| Formula | System | Method | Length of the new Si-O bond in the product [Å] |
|---|---|---|---|
| hydroxylated α-cristobalite SiO₂(101) (single silanols, 4.9 OH/nm²) | reaction O-H* + SiMe3(NHSiMe3) → O-SiMe2(NHSiMe3)* + CH4 (first ligand exchange), computational cell spanning 1.63 nm^2 | r2SCAN+rVV10 | 1.64 |
| Si(111) with a monolayer of Cl (one on each outermost Si atom) | etch step (*Si)3SiCl + MeOH(g) → (*Si)3Si(OCH3) + HCl(g) (MeOH replacing Cl), lateral cell size: 1.15 nm² | r2SCAN+rVV10 | 1.63 |